With r2SCAN, we obtain for B2 CuPd an average DOS within approximately ±0.4 eV of the Fermi level of 1.080 states/eV per atom.